Simulation summary

Q: What does OFR2 give for Al4SbAs3 (Pm-3m) (remark: doubtful: the cell and its end members may not have kept one structure)?
A: The energy of mixing ΔE_mix (reference states: AlAs and AlSb, both in space group Fm-3m) is 54.63 meV per atom.

Task: estimate the OFR2 result for Al2SbAs (P4/mmm) (remark: doubtful: the cell and its end members may not have kept one structure).
Answer: energy of mixing ΔE_mix (reference states: AlAs and AlSb, both in space group Fm-3m) 65.00 meV per atom